DFT results

Sr₄BiO(PO₄)₃ (P2₁/m)
functional: r²SCAN
average Bader charge of Sr: 1.68 e
average Bader charge of Bi: 1.99 e
average Bader charge of P: 3.86 e
average Bader charge of O: -1.56 e